DFT results

Compound & System & Theory & Remark & Vertical level above valence band of 4H-SiC (charge 0 to -1) [eV] & Relaxation energy after the vertical transition (charge 0 to -1) [eV] & Vertical level above valence band of 4H-SiC (charge -1 to 0) [eV] & Relaxation energy after the vertical transition (charge -1 to 0) [eV] & Mass-weighted displacement ΔQ between the charge states (0/-1) [amu^½ Å] \\
\hline
C vacancy near the SiO$_2$ interface on both polar faces of 4H-SiC (model 3) & in 4H-SiC, 6.4 Å from Si-face SiO$_2$/4H-SiC(0001) interface 1, site coordinated by 4 Si & hybrid DFT (HSE06) & one site in one model; this method missed its lab check & 3.22 & 0.50 & 2.15 & 0.56 & 1.8 \\